Calculated properties

1. Ge3La2Pt2Si [Amm2]: BEEF-vdW (remark: doubtful: it includes the strain energy of another functional's geometry) mixing enthalpy with respect to Cmcm LaPtSi2 and Cmcm LaPtGe2 24.56 meV per atom
2. GeLaPtSi [Amm2]: BEEF-vdW (remark: doubtful: it includes the strain energy of another functional's geometry) mixing enthalpy with respect to Cmcm LaPtSi2 and Cmcm LaPtGe2 14.71 meV per atom